First-principles data

Fe2Ni5Ga [Fmmm, No. 69], (110) facet by PET-MAD => machine learning force field (MLFF) energy of nondissociative H2O adsorption at MLFF-relaxed geometries -0.85 eV